GGA-PBEsol gives BaAg₃CuS₃ (space group Cmcm) (element: Cu) a minimum PBEsol frequency across phonons at cell-doubling wavevectors and optical phonons at the Brillouin-zone center of -16 cm-1.